First-principles data

## Cl6In2Mg [R3]
r2SCAN+rVV10 results
theoretical density: 3.28 g/cm³
ΔE vs. competing phases: 93 meV/atom
E_coh: 3.19 eV/atom

## Os4Ru4Sn3Ta4Ti3W12 [Amm2]
DFT-r2SCAN results
theoretical density: 16.03 g/cm³
ΔE vs. competing phases: 48 meV/atom
E_coh: 7.24 eV/atom
total density of states (TDOS) at E_F: 0.26 per eV per atom

## Fe15Si9Ti4V4 [F-43m]
DFT-r2SCAN results
theoretical density: 6.73 g/cm³
ΔE vs. competing phases: 91 meV/atom
E_coh: 5.03 eV/atom
total density of states (TDOS) at E_F: 0.34 per eV per atom

## Mo (molybdenum) [P6_3/mmc]
DFT-r2SCAN results
theoretical density: 9.98 g/cm³
E_coh: 5.13 eV/atom
total density of states (TDOS) at E_F: 1.141 per eV per atom
observed: Mo (bcc, Im-3m): density 10.22 g/cm³ (293 K), cohesive energy 6.81 eV per atom

## BiGeInSnTe6 [P-3]
r2SCAN+rVV10 results
theoretical density: 6.30 g/cm³
ΔE vs. competing phases: 26 meV/atom
E_coh: 3.01 eV/atom

## ReSi3Ta4 [I4/mcm]
DFT-PBEsol results
theoretical density: 13.64 g/cm³
ΔE vs. competing phases: 22 meV/atom
total density of states (TDOS) at E_F: 0.55 per eV per atom

## LiBiS2 [R-3m]
DFT-r2SCAN results
theoretical density: 5.40 g/cm³
ΔE vs. competing phases: -5 meV/atom
E_coh: 3.29 eV/atom

## MoRe2Ti [P4/mmm]
DFT-r2SCAN results
theoretical density: 14.22 g/cm³
ΔE vs. competing phases: 11 meV/atom
E_coh: 6.68 eV/atom
total density of states (TDOS) at E_F: 0.36 per eV per atom

## RbGeSbO5 [Pna21]
DFT-r2SCAN results
theoretical density: 4.89 g/cm³
ΔE vs. competing phases: -44 meV/atom
E_coh: 4.51 eV/atom

## BiC2O6Rb [P2_1]
rev-vdW-DF2 results
theoretical density: 4.81 g/cm³
ΔE vs. competing phases: -15 meV/atom

## As2SeS2 [P21/c]
r2SCAN+rVV10 results
theoretical density: 4.04 g/cm³
ΔE vs. competing phases: 20 meV/atom
E_coh: 3.15 eV/atom

## As2Be8GeSe7Si2 [P-4m2]
DFT-r2SCAN results
theoretical density: 4.17 g/cm³
ΔE vs. competing phases: 18 meV/atom
E_coh: 4.05 eV/atom

## B4NbSc [P6/mmm]
DFT-r2SCAN results
theoretical density: 5.27 g/cm³
E_coh: 6.81 eV/atom
total density of states (TDOS) at E_F: 0.149 per eV per atom

## pyrochlore lutetium dititanate [Fd-3m]
DFT-r2SCAN results
theoretical density: 7.41 g/cm³
ΔE vs. competing phases: 19 meV/atom
E_coh: 7.04 eV/atom
observed: density 7290 kg/m³

## Bi3Pb [P-3m1]
r2SCAN+rVV10 results
theoretical density: 9.98 g/cm³
ΔE vs. competing phases: 12 meV/atom
E_coh: 2.67 eV/atom
total density of states (TDOS) at E_F: 0.10 per eV per atom

## Ta3W2B12 [P6/mmm]
DFT-r2SCAN results
theoretical density: 11.11 g/cm³
E_coh: 7.23 eV/atom
total density of states (TDOS) at E_F: 0.20 per eV per atom